At the derived from a calculation of effective masses (r2SCAN on HSE06's structure, without spin-orbit coupling) level, LuKS$_2$ [R$\bar{3}$m, #166] shows a ratio of the heavier carrier's mean mass to the lighter one's in r2SCAN of 1.51. According to derived from a calculation of effective masses (r2SCAN on HSE06's structure, without spin-orbit coupling), ScLuK$_2$S$_4$ [R$\bar{3}$m, #166] has a ratio of the heavier carrier's mean mass to the lighter one's in r2SCAN of 1.19. According to derived from a calculation of effective masses (r2SCAN on HSE06's structure, without spin-orbit coupling), cubic double perovskite WZnBa$_2$O$_6$ has a ratio of the heavier carrier's mean mass to the lighter one's in r2SCAN of 1.49. According to derived from a calculation of effective masses (r2SCAN on HSE06's structure, without spin-orbit coupling), MoZnBa$_2$O$_6$ [Fm$\bar{3}$m, #225] has a ratio of the heavier carrier's mean mass to the lighter one's in r2SCAN of 1.54. According to derived from a calculation of effective masses (r2SCAN on HSE06's structure, without spin-orbit coupling), LuNaS$_2$ [R$\bar{3}$m, #166] has a ratio of the heavier carrier's mean mass to the lighter one's in r2SCAN of 1.58.